Computed values

ωB97M-V/SMD//B3LYP-D4 with no outer waters gives aqueous [Ga(CH4N2S)(H2O)5]³⁺ (octahedral, singlet, ligand bound by 1 S; ligand, in any protonation state: thiourea) an IAO charge on Ga of 1.21 e, an intrinsic atomic orbital charge on the thiourea ligand of 0.54 e, a mean net charge per inner-sphere water molecule in the intrinsic atomic orbital basis of 0.25 e and an IAO charge on the most positive H of 0.457 e.
ωB97M-V/SMD//B3LYP-D4 with no outer waters predicts that Ga(H<sub>2</sub>PO<sub>4</sub>)(H<sub>2</sub>O)<sub>5</sub>²⁺ (aq) (octahedral, singlet, ligand bound by 1 phosphoryl O, protonated at phosphoryl O ×2; ligand, in any protonation state: phosphate) has an IAO charge on Ga of 1.40 e, a sum of IAO partial charges over the atoms of the H<sub>2</sub>PO<sub>4</sub> ligand of -0.54 e, a mean net charge per inner-sphere water molecule in the intrinsic atomic orbital basis of 0.23 e and an IAO charge on the most positive H of 0.455 e.
ωB97M-V/SMD//B3LYP-D4 with no outer waters predicts that the aqueous [GaCl<sub>4</sub>]⁻ ion (tetrahedral, singlet) has an IAO charge on Ga of 0.76 e and an average intrinsic atomic orbital (IAO) charge per Cl ligand of -0.44 e.